First-principles data

crystal & system & functional & remark & metal off-center displacement along the metal–oxygen chain axis [Å] \\
\hline
NbOI$_2$ monolayer (NbOI$_2$ structure type) & +4% strain along the halogen-bridge axis with the chain axis fixed, relaxed starting from the polar phase & DFT (LDA) & the same calculation in r2SCAN+rVV10 missed its lab check; it has no polar well & 0.000 \\
an NbOI2-type monolayer of NbOClBr (Cl and Br on alternate bridges, with the metals paired across Cl) & relaxed from a polar start & DFT (LDA) & the same calculation in r2SCAN+rVV10 missed its lab check & 0.039 \\